{"compound": "In-Ga-Zn oxide (amorphous, 1:1:2 metal atomic ratio)", "system": "O atom (bonded to 2 Ga and 2 Zn; to 1 In, 1 Ga and 1 Zn without the defect; 1.94 Å from the defect) at an O vacancy (charge +2; the missing O was bonded to 2 Ga and 1 Zn; nearest metals Zn at 1.9 Å, Ga at 2.2 Å, Zn at 2.5 Å, Zn at 2.6 Å and Ga at 2.9 Å)", "method": "HSE06 on r2SCAN geometries", "remark": "such values missed their lab check; a learned potential made the glass; includes a lasting rearrangement of the glass", "¹⁷O quadrupole coupling C_Q (eQV_zz/h) [MHz]": 3.96}
{"compound": "underdense amorphous InGaZnO4 of density 5.24 g/cm³", "system": "O atom (bonded to 2 In and 1 Ga at 1.87 to 2.13 Å), quenched, defect-free, sample ID 7", "method": "r2SCAN with semicore states", "remark": "such values missed their lab check; a learned potential made the glass", "¹⁷O quadrupole coupling C_Q (eQV_zz/h) [MHz]": 3.45}
{"compound": "amorphous In-Ga-Zn oxide (In:Ga:Zn = 2:1:1)", "system": "O atom (bonded to 3 In and 1 Zn at 2.00 to 2.40 Å), defect-free, quenched sample 1", "method": "r2SCAN with semicore states", "remark": "such values missed their lab check; a learned potential made the glass", "¹⁷O quadrupole coupling C_Q (eQV_zz/h) [MHz]": 3.81}
{"compound": "In-Ga-Zn oxide (amorphous, 4:2:3 metal atomic ratio)", "system": "O atom (bonded to 1 Ga and 2 Zn; 3.46 Å from the defect) at interstitial H (charge -1; as a hydroxyl; nearest metals Zn at 2.4 Å, Ga at 2.5 Å, Zn at 3.0 Å, In at 3.2 Å and Ga at 3.3 Å)", "method": "HSE06 on r2SCAN geometries", "remark": "such values missed their lab check; a learned potential made the glass; it may ionize in a larger cell; metals trap two of the electrons, and in HSE06 such forms are almost never as stable as charge +1; includes a lasting rearrangement of the glass; the sign means little, as η is near 1", "¹⁷O quadrupole coupling C_Q (eQV_zz/h) [MHz]": 5.40}
{"compound": "amorphous In-Ga mixed oxide with a molar In-to-Ga ratio of 3:1", "system": "O atom (bonded to 3 In and 1 Ga; 2.87 Å from the defect) at interstitial H (charge -1; as H on metal; nearest metals Ga at 1.7 Å, In at 1.7 Å, Ga at 2.6 Å, In at 2.9 Å and In at 3.4 Å)", "method": "LAK on r2SCAN geometries", "remark": "such values missed their lab check; a learned potential made the glass; usually not the lowest form at this charge; includes a lasting rearrangement of the glass", "¹⁷O quadrupole coupling C_Q (eQV_zz/h) [MHz]": 3.39}
{"compound": "amorphous In-Ga mixed oxide with a molar In-to-Ga ratio of 1:2", "system": "O atom (bonded to 2 In and 1 Ga; 2.78 Å from the defect) at an O vacancy (charge 0; the missing O was bonded to 4 In; nearest metals In at 1.9 Å, In at 2.1 Å, In at 2.2 Å, Ga at 3.3 Å and In at 3.6 Å)", "method": "DFT (r2SCAN)", "remark": "such values missed their lab check; a learned potential made the glass", "¹⁷O quadrupole coupling C_Q (eQV_zz/h) [MHz]": 5.57, "EFG asymmetry parameter η": 0.05}
{"compound": "amorphous In-Ga mixed oxide with a molar In-to-Ga ratio of 2:1", "system": "O atom (bonded to 4 In; 3.37 Å from the defect) at an O vacancy holding one H (charge -1; as H on metal; the missing O was bonded to 2 In and 1 Ga; nearest metals In at 1.4 Å, In at 1.9 Å, Ga at 2.2 Å, In at 3.4 Å and In at 3.4 Å)", "method": "LAK on r2SCAN geometries", "remark": "such values missed their lab check; a learned potential made the glass; metals trap two of the electrons, and in HSE06 such forms are almost never as stable as charge +1", "¹⁷O quadrupole coupling C_Q (eQV_zz/h) [MHz]": 1.90}
{"compound": "amorphous In-Ga-Zn oxide (In:Ga:Zn = 1:1:4)", "system": "O atom (bonded to 1 In, 2 Ga and 1 Zn; 2.70 Å from the defect) at interstitial H (charge -1; as H on metal; nearest metals Zn at 1.7 Å, In at 1.8 Å, Zn at 2.6 Å, Ga at 3.2 Å and Zn at 3.2 Å)", "method": "DFT (r2SCAN)", "remark": "such values missed their lab check; a learned potential made the glass; usually not the lowest form at this charge", "¹⁷O quadrupole coupling C_Q (eQV_zz/h) [MHz]": 0.92, "EFG asymmetry parameter η": 0.45}
{"compound": "In-Ga-Zn oxide (amorphous, 2:1:2 metal atomic ratio)", "system": "O atom (bonded to 1 In, 1 Ga and 1 Zn; 2.56 Å from the defect) at an O vacancy (charge +2; the missing O was bonded to 2 In and 1 Zn; nearest metals In at 2.1 Å, In at 2.4 Å, Zn at 2.7 Å, Ga at 3.1 Å and Zn at 3.4 Å)", "method": "LAK on r2SCAN geometries", "remark": "such values missed their lab check; a learned potential made the glass; the sign means little, as η is near 1", "¹⁷O quadrupole coupling C_Q (eQV_zz/h) [MHz]": -5.00}
{"compound": "In-Ga-Zn oxide (amorphous, 10:1:1 metal atomic ratio)", "system": "O atom (bonded to 3 In and 1 Zn; 3.79 Å from the defect) at interstitial H (charge -1; as a hydroxyl; nearest metals Ga at 2.4 Å, In at 2.4 Å, Zn at 2.6 Å, In at 2.8 Å and In at 3.1 Å)", "method": "HSE06 on r2SCAN geometries", "remark": "such values missed their lab check; a learned potential made the glass; metals trap two of the electrons, and in HSE06 such forms are almost never as stable as charge +1; includes a lasting rearrangement of the glass", "¹⁷O quadrupole coupling C_Q (eQV_zz/h) [MHz]": -1.03}
{"compound": "In-Ga-Zn oxide (amorphous, 5:1:6 metal atomic ratio)", "system": "O atom (bonded to 2 In and 2 Zn; 2.96 Å from the defect) at an O vacancy (charge 0; the missing O was bonded to 1 In and 3 Zn; nearest metals In at 1.5 Å, Zn at 1.8 Å, Zn at 1.9 Å, Zn at 2.6 Å and Zn at 3.0 Å)", "method": "DFT (r2SCAN)", "remark": "such values missed their lab check; a learned potential made the glass", "¹⁷O quadrupole coupling C_Q (eQV_zz/h) [MHz]": -2.94, "EFG asymmetry parameter η": 0.52}
{"compound": "amorphous In-Zn oxide (In:Zn = 1:1)", "system": "O atom (bonded to 1 In and 3 Zn; 3.76 Å from the defect) at interstitial H (charge -1; as H on metal; nearest metals In at 1.8 Å, Zn at 1.9 Å, In at 2.5 Å, In at 2.8 Å and Zn at 2.8 Å)", "method": "HSE06 on r2SCAN geometries", "remark": "such values missed their lab check; a learned potential made the glass; usually not the lowest form at this charge", "¹⁷O quadrupole coupling C_Q (eQV_zz/h) [MHz]": -1.61}
{"compound": "In-Ga-Zn oxide (amorphous, 3:1:1 metal atomic ratio)", "system": "O atom (bonded to 2 In and 2 Zn; 3.38 Å from the defect) at an O vacancy holding one H (charge -1; as H on metal; the missing O was bonded to 2 In and 1 Zn; nearest metals Ga at 1.1 Å, Zn at 1.8 Å, Zn at 2.0 Å, In at 3.3 Å and Zn at 3.4 Å)", "method": "HSE06 on r2SCAN geometries", "remark": "such values missed their lab check; a learned potential made the glass; it may ionize in a larger cell; metals trap two of the electrons, and in HSE06 such forms are almost never as stable as charge +1", "¹⁷O quadrupole coupling C_Q (eQV_zz/h) [MHz]": 2.73}
{"compound": "amorphous Ga-Zn mixed oxide with a molar Ga-to-Zn ratio of 1:2", "system": "O atom (bonded to 4 Zn; 2.85 Å from the defect) at an O vacancy holding one H (charge -1; as H on metal; the missing O was bonded to 2 Ga and 1 Zn; nearest metals Zn at 1.6 Å, Ga at 1.8 Å, Zn at 3.0 Å, Ga at 3.2 Å and Zn at 3.3 Å)", "method": "LAK on r2SCAN geometries", "remark": "such values missed their lab check; a learned potential made the glass; metals trap two of the electrons, and in HSE06 such forms are almost never as stable as charge +1", "¹⁷O quadrupole coupling C_Q (eQV_zz/h) [MHz]": -1.89}
{"compound": "amorphous In-Ga-Zn oxide (In:Ga:Zn = 2:2:1)", "system": "O atom (bonded to 1 In and 2 Ga; 2.99 Å from the defect) at interstitial H (charge -1; as a hydroxyl; nearest metals In at 2.6 Å, In at 2.8 Å, In at 2.9 Å, Ga at 3.0 Å and In at 3.1 Å)", "method": "LAK on r2SCAN geometries", "remark": "such values missed their lab check; a learned potential made the glass; the structure isn't a minimum in HSE06; metals trap two of the electrons, and in HSE06 such forms are almost never as stable as charge +1; includes a lasting rearrangement of the glass", "¹⁷O quadrupole coupling C_Q (eQV_zz/h) [MHz]": 4.94}
{"compound": "amorphous In-Ga-Zn oxide (In:Ga:Zn = 1:2:1)", "system": "O atom (bonded to 1 In and 2 Ga at 1.82 to 2.24 Å), defect-free, quenched sample 4", "method": "DFT (r2SCAN)", "remark": "such values missed their lab check; a learned potential made the glass", "¹⁷O quadrupole coupling C_Q (eQV_zz/h) [MHz]": 5.61, "EFG asymmetry parameter η": 0.55}
{"compound": "In-Ga-Zn oxide (amorphous, 1:3:2 metal atomic ratio)", "system": "O atom (bonded to 1 In, 1 Ga and 1 Zn; 3.66 Å from the defect) at interstitial H (charge +1; as a hydroxyl; nearest metals Ga at 2.4 Å, Zn at 2.5 Å, Ga at 2.9 Å, In at 3.0 Å and In at 3.0 Å)", "method": "DFT (r2SCAN)", "remark": "such values missed their lab check; a learned potential made the glass", "¹⁷O quadrupole coupling C_Q (eQV_zz/h) [MHz]": 5.18, "EFG asymmetry parameter η": 0.13}
{"compound": "amorphous In-Ga-Zn oxide (In:Ga:Zn = 1:4:1)", "system": "O atom (bonded to 2 Ga and 1 Zn; 3.61 Å from the defect) at an O vacancy (charge 0; the missing O was bonded to 3 Ga; nearest metals Ga at 1.5 Å, Ga at 1.7 Å, Ga at 2.3 Å, Ga at 3.1 Å and Zn at 3.1 Å)", "method": "HSE06 on r2SCAN geometries", "remark": "such values missed their lab check; a learned potential made the glass; the sign means little, as η is near 1", "¹⁷O quadrupole coupling C_Q (eQV_zz/h) [MHz]": 5.24}
{"compound": "amorphous In-Zn oxide (In:Zn = 5:1)", "system": "O atom (bonded to 4 In at 2.12 to 2.22 Å), defect-free, quenched sample 1", "method": "LAK on r2SCAN geometries", "remark": "such values missed their lab check; a learned potential made the glass", "¹⁷O quadrupole coupling C_Q (eQV_zz/h) [MHz]": 0.73}